{"formula": "Ti4C2GeSn", "sg": "P-6m2", "xc": "PET-OMat-S (machine-learned potential)", "lowest optical phonon at the zone centre (negative if imaginary) [cm⁻¹]": 84.38}
{"formula": "AgScFr2Cl6", "sg": "Fm-3m", "xc": "PET-MAD-S 1.6+D3(BJ) (machine-learned potential)", "lowest optical phonon at the zone centre (negative if imaginary) [cm⁻¹]": 42.99}